Simulation summary

* monoclinic HfO2 (P21/c), W_Hf–H_i complex, charge 0, spin 1/2, about C1 symmetry, nucleus: Hf with 7 O at 2.06 to 2.25 Å, 3.5 Å from the atom with the most spin: HSE (remark: hardly checked against measurements for such a metal; the isotropic part lacks core polarization) ¹⁷⁷Hf A-tensor eigenvalue of smallest magnitude 8.15 MHz, principal component of A(¹⁷⁷Hf) with the second-largest magnitude 8.75 MHz, ¹⁷⁷Hf principal hyperfine coupling constant (largest in magnitude) 9.08 MHz